According to r2SCAN+rVV10 on rescaled r2SCAN geometries, B trapped at a vacancy of Ta in Ta2N (space group P-31m) (B next to 5 Ta and 2 N) (remark: not checked against measurements; the lowest interstitial has a host atom off its site, which may take a high barrier to reach; in the undisturbed crystal it would dissolve less, bind to vacancies more strongly and perhaps move faster; a site further from the vacancy may bind it more) has a ZPE-uncorrected E_bind(B_i–vacancy) with attraction taken as positive of 0.03 eV and a trapping energy of interstitial boron at the vacancy (positive if trapping is favourable, including r2SCAN zero-point energy) of 0.05 eV.